DFT results

crystal & space group & system & measured & method & remark & result \\
\hline
TaCoAl5 & P4/mmm & - & - & r2SCAN+rVV10 & - & electronic density of states near the Fermi level (within about 0.4 eV) 0.435 states/eV per atom \\
tetragonal Cu$_3$MgSr$_2$As$_4$ & P$\bar{4}$m2, tetragonal & Ge on the As site (site 2 of 3), sublattice concentration 1/16 & - & r2SCAN-L & - & electronic density of states near the Fermi level (within about 0.4 eV) 0.186 states/eV per atom \\
gray antimony (Sb) & - & Sc on a lattice site, with 1.85% scandium & - & AM05 & doubtful: the k-mesh, or the interpolation on it, may be too coarse & electronic density of states near the Fermi level (within about 0.4 eV) 0.199 states/eV per atom \\
cubic Ga$_2$Sc$_6$O & Fm$\bar{3}$m, cubic & neutral Ga antisite on the Sc site, 36-atom simulation cell & - & mBEEF & - & electronic density of states near the Fermi level (within about 0.4 eV) 0.930 states/eV per atom \\
monoclinic TiHf$_7$C$_6$N$_2$ & Cm, monoclinic & P on the N site (site 2 of 2), sublattice concentration 1/4 & - & GGA-PBEsol & doubtful: it relaxed to a cell whose proportions differ from the given one's by over 8% & electronic density of states near the Fermi level (within about 0.4 eV) 0.160 states/eV per atom \\
cubic AlZn$_7$ & Fm$\bar{3}$m, cubic & Hg on the Al site, sublattice concentration 1/4 & - & r2SCAN+SOC & - & electronic density of states near the Fermi level (within about 0.4 eV) 0.300 states/eV per atom \\
hexagonal ordered VCl$_{1.5}$Br$_{1.5}$ & P$\bar{6}$2m, hexagonal & Ti on the vanadium site, with 16.7% titanium & - & LDA & - & electronic density of states near the Fermi level (within about 0.4 eV) 0.641 states/eV per atom; spin polarisation near the Fermi level 69.41 %; total magnetic moment per cell 9.459 Bohr magnetons; largest local spin magnetic moment μ$_{spin}$ 1.841 Bohr magnetons \\
Heusler SnCo$_2$Mn & - & - & ordered moment 3.6 μB (L2_1, for Mn) & GGA-PBEsol & - & electronic density of states near the Fermi level (within about 0.4 eV) 0.450 states/eV per atom; largest local spin magnetic moment μ$_{spin}$ 3.146 Bohr magnetons \\
tetragonal Pd$_5$YTe & P4/mmm, tetragonal & Gd on the Y site, sublattice concentration 1/4 & - & r²SCAN & - & electronic density of states near the Fermi level (within about 0.4 eV) 0.348 states/eV per atom; spin polarisation near the Fermi level 0.20 %; total magnetic moment per cell 7.066 Bohr magnetons; largest local spin magnetic moment μ$_{spin}$ 7.054 Bohr magnetons \\
A15 RhNb$_3$ & - & - & - & optB88-vdW & - & electronic density of states near the Fermi level (within about 0.4 eV) 0.971 states/eV per atom \\
HfFeB4 & Cmmm & neutral C interstitial, 24-atom cell & - & r²SCAN & - & electronic density of states near the Fermi level (within about 0.4 eV) 0.337 states/eV per atom \\
monoclinic Ni$_3$PdN & Cm, monoclinic & neutral Ni monovacancy (site 2 of 4), 30-atom simulation cell & - & HSE & doubtful: the average over energy may be far from the value at the Fermi level itself, and can even change the other way & electronic density of states near the Fermi level (within about 0.4 eV) 0.391 states/eV per atom \\
tetragonal ZnCa$_4$Ba & P4/mmm, tetragonal & neutral B interstitial, 24-atom simulation cell & - & GGA-PBEsol & - & electronic density of states near the Fermi level (within about 0.4 eV) 1.121 states/eV per atom \\
orthorhombic Rh$_5$Ge$_3$ & Pbam, orthorhombic & - & - & HSE & - & electronic density of states near the Fermi level (within about 0.4 eV) 0.386 states/eV per atom \\
C15 Cr$_2$Nb & Fd$\bar{3}$m, cubic & - & - & WC & - & electronic density of states near the Fermi level (within about 0.4 eV) 1.146 states/eV per atom \\
rhombohedral CuCo$_7$ & R$\bar{3}$m, rhombohedral & Fe on the Co site (site 4 of 4), with 3.57% iron & - & r2SCAN+rVV10 & - & electronic density of states near the Fermi level (within about 0.4 eV) 0.723 states/eV per atom; spin polarisation near the Fermi level -61.66 %; total magnetic moment per cell 51.84 Bohr magnetons; largest local spin magnetic moment μ$_{spin}$ 2.967 Bohr magnetons \\
orthorhombic Cu$_5$Au$_6$ & Immm, orthorhombic & - & - & LDA & - & electronic density of states near the Fermi level (within about 0.4 eV) 0.279 states/eV per atom \\
CuAl2-type iron digermanide & - & In on the Ge site, sublattice concentration 1/16 & - & LDA & - & electronic density of states near the Fermi level (within about 0.4 eV) 0.603 states/eV per atom; spin polarisation near the Fermi level -27.72 %; largest local spin magnetic moment μ$_{spin}$ 1.267 Bohr magnetons \\
tetragonal BiZr$_2$Sc$_2$As & I4mm, tetragonal & P on the Bi site, sublattice concentration 1/5 & - & GGA-PBEsol & - & electronic density of states near the Fermi level (within about 0.4 eV) 0.818 states/eV per atom \\
tetragonal CuRh$_3$ & I4/mmm, tetragonal & neutral Rh monovacancy (site 1 of 2), 32-atom simulation cell & - & HSE03 & - & electronic density of states near the Fermi level (within about 0.4 eV) 0.895 states/eV per atom \\
Mg2NiSi & P63/mmc & (10-10) surface, 3.5 Å film & - & HSE & - & electronic density of states near the Fermi level (within about 0.4 eV) 0.352 states/eV per atom \\
cubic Mn$_3$Ge & Fm$\bar{3}$m, cubic & - & Mn3Ge (hexagonal, P63/mmc): ordered moment 2 μB (for Mn, neutron diffraction) & GGA-PBEsol & doubtful & electronic density of states near the Fermi level (within about 0.4 eV) 0.811 states/eV per atom; spin polarisation near the Fermi level 75.23 %; largest local spin magnetic moment μ$_{spin}$ 2.561 Bohr magnetons \\
CaNiGa6 & P4/mmm & - & - & HLE17 & doubtful: the average over energy may be far from the value at the Fermi level itself, and can even change the other way & electronic density of states near the Fermi level (within about 0.4 eV) 0.283 states/eV per atom \\
hexagonal Al$_3$Ag$_2$Sr & P6/mmm, hexagonal & - & - & HSE & - & electronic density of states near the Fermi level (within about 0.4 eV) 0.237 states/eV per atom \\
triclinic Al$_5$Co$_4$Si & P$\bar{1}$, triclinic & - & - & LDA & - & electronic density of states near the Fermi level (within about 0.4 eV) 0.576 states/eV per atom \\
La2Cu3ZnAl4 & P-4m2 & - & - & r²SCAN & - & electronic density of states near the Fermi level (within about 0.4 eV) 0.532 states/eV per atom \\
tetragonal Pt$_2$YGe$_2$ & P4/nmm, tetragonal & neutral C interstitial, 30-atom simulation cell & - & GGA-PBEsol & - & electronic density of states near the Fermi level (within about 0.4 eV) 0.446 states/eV per atom \\
orthorhombic ordered ZnS$_{0.6}$Se$_{0.4}$ & Immm, orthorhombic & - & - & r²SCAN & - & electronic density of states near the Fermi level (within about 0.4 eV) 0.175 states/eV per atom \\
trigonal Pt$_3$ZrSe$_5$Te$_3$ & P3m1, trigonal & neutral Se monovacancy (site 1 of 5), 36-atom simulation cell & - & HSEsol & - & electronic density of states near the Fermi level (within about 0.4 eV) 0.266 states/eV per atom \\
CaAu10Ag2 & P-1 & - & - & r2SCAN+SOC & doubtful & electronic density of states near the Fermi level (within about 0.4 eV) 0.250 states/eV per atom \\
tetragonal Pd$_4$MgSr$_2$Sb$_3$ & P$\bar{4}$m2, tetragonal & - & - & r2SCAN+SOC & - & electronic density of states near the Fermi level (within about 0.4 eV) 0.409 states/eV per atom \\
trigonal Rh$_2$SrO$_6$ & P$\bar{3}$1m, trigonal & Ru on the Rh site, sublattice concentration 1/6 & - & optB88-vdW & - & electronic density of states near the Fermi level (within about 0.4 eV) 0.722 states/eV per atom; total magnetic moment per cell 0.000 Bohr magnetons; largest local spin magnetic moment μ$_{spin}$ 0.000 Bohr magnetons \\